Computed values

r²SCAN+rVV10 run on tellurium disulfide(0001) (R-3m, No. 166) finished: surface formation energy = 0.15 J m-2
r2SCAN meta-GGA run on RhPt3(110) (I4/mmm, No. 139) finished: surface formation energy = 2.10 J m-2
HSE06 hybrid DFT run on Ga2GeS (I-42d, No. 122) finished: calculated bandgap = 1.57 eV
HSE06 hybrid DFT run on α-lithium orthoborate finished: calculated bandgap = 7.27 eV
HSE06 hybrid DFT run on Li3PaO4 (I4/mmm, No. 139) finished: calculated lowest direct bandgap = 5.16 eV, calculated band gap with SOC = 4.64 eV
HSE06 hybrid DFT run on Li2Mo3S4 (P1, No. 1) finished: calculated lowest direct bandgap = 2.28 eV
r²SCAN+rVV10 run on AgRh(SO4)2 (C2/m, No. 12) finished: total magnetic moment per atom = 0.00 μB per atom
r2SCAN meta-GGA run on CrB2 (R-3m) finished: theoretical density = 5.26 g cm⁻³, energy above the convex hull of competing phases = 13 meV atom⁻¹, E_coh = 5.63 eV atom⁻¹, electronic density of states at the Fermi level N(EF) = 0.33 per eV per atom; vs experiment: CrB2 (P6/mmm): density 5.1 g/cm³
r2SCAN meta-GGA run on MgMo2O4 (I-4m2) finished: total magnetic moment per atom = 0.00 μB per atom
HSE06 hybrid DFT run on K4CdP2 (R-3m) finished: calculated lowest direct bandgap = 1.56 eV, calculated band gap with SOC = 1.47 eV
r2SCAN meta-GGA run on HfCoGe2 (Pbam, No. 55) finished: bulk elastic modulus = 149 GPa
r2SCAN meta-GGA run on La3BiO6 (R-3) finished: bulk elastic modulus = 120 GPa
r2SCAN meta-GGA run on rock-salt calcium telluride (Fm-3m, No. 225) finished: theoretical density = 4.28 g cm⁻³, energy above the convex hull of competing phases = -1004 meV atom⁻¹, E_coh = 4.10 eV atom⁻¹; vs experiment: density 4.33 g/cm³ (B1), cohesive energy 662 kJ/mol (heats of formation)
r²SCAN+U run on Sr2MnZrO6 (I4/m) finished: theoretical density = 5.60 g cm⁻³, energy above the convex hull of competing phases = -6 meV atom⁻¹
r2SCAN meta-GGA run on Ti2Zn2In (Cmmm, No. 65) finished: cell volume per atom = 16.5 A^3/atom
the RPA on formation and cohesion (on r²SCAN's orbitals) run on antifluorite dimagnesium carbide finished: E_coh (RPA) = 3.20 eV atom⁻¹, compound formation energy from RPA total energies = 0.08 eV atom⁻¹